At the r2SCAN+rVV10 level, a surface O atom (bonded to 3 Al, and to Cl of the adsorbate; 0.1 Å below the adsorbate-free surface's top heavy atom) beside reacted Cl2 (split into Cl (on O) and Cl (on Al)) on bare α-Al2O3(0001) (coverage 0.73 per nm²) (remark: other products may be lower) shows a shortest O–Al bond of 1.85 angstrom, a length of the longest oxygen–aluminum bond of 2.11 angstrom and an O–Cl bond length to the adsorbate of 1.69 angstrom. According to DD-r2SCAN, the N interstitial (N_i) in monoclinic HfO2 (#14) (total magnetization (μB): 0 for q = +1, 1 for q = 0, metastable minimum for q = +1) (remark: a lower electronic state was found; one vibration describes it poorly; such values missed their lab check) has a S (q = +1, from the q = 0 geometry) of 48, an effective vibrational energy ħΩ of the charge +1 state along the +1/0 configuration coordinate of 42 meV and an effective vibrational energy ħΩ of the charge 0 state along the +1/0 configuration coordinate of 32 meV. At the DFT-HSE06 level, Sr incorporated on the In sublattice (Sr_In) in zinc-blende InAs (#216) (remark: this method missed its lab check on levels) shows a no-phonon line energy for hole trapping by the defect in charge state -1 of 0.24 eV. At the r2SCAN+rVV10 level, perovskite-phase SrTiO3 with Ca occupying 4 of the Sr sites in 8 formula units (one quasi-random cell, (001) film clamped to the lattice of LaNiO3, space group Pm, pseudocubic axes a ≤ b) (remark: not checked against measurements; for one orientation of the dopants) shows an a-axis length of 3.806 angstrom, a unit-cell dimension b of 3.806 angstrom, a c-axis length of 3.922 angstrom and a volume per formula unit of 56.80 Å3. According to rev-vdW-DF2, HCOOH* → CHOH* + O* on Mo(110) precovered with 5.3 Br/nm² (periodic surface cell of 1.12 square nanometres) (remark: this method missed its lab check on clean surfaces' barriers; the layer rearranges into a higher form than its reference, and a lower one may exist; the barrier may be too high, as the path starts above the reactants' lowest state) has an activation energy (Ea) relative to the adsorbed reactant state of 0.37 eV. According to r2SCAN+rVV10, a (110) superlattice of rutile TiO2 and GeO2 (2 and 2 cation planes in turn, stress-free, space group Pmma) (remark: not checked against measurements) has a mean Ti–X distance (X = bonded atom) of 1.936 angstrom, a length of the shortest bond to any titanium atom of 1.915 angstrom, an effective coordination number of Ti of 6, a max. Ti displacement from ideal site of 0.04 angstrom, a mean Ge–X distance (X = bonded atom) of 1.907 angstrom and a length of the shortest bond to any germanium atom of 1.887 angstrom. According to DFT-r2SCAN, model 2 of the a-SiO2/a-InGaZnO4 interface with a nearby O vacancy and added S (d_int = 5.7 Å (in a-SiO2, from interface #1)) (remark: one site in one model; shallow levels aren't counted) has a lowest-formation-energy charge state across the whole amorphous InGaZnO4 band gap of 0.00 e. At the HSE06//r2SCAN+rVV10 level, HF-covered AlN(10-10) (6.5 HF/nm², initially bare) (in-plane supercell area: 0.93 nm2) shows a HOMO level of the slab's upper half relative to vacuum of -9.19 eV and an E_LUMO − E_vac for the upper half of the slab of -2.88 eV.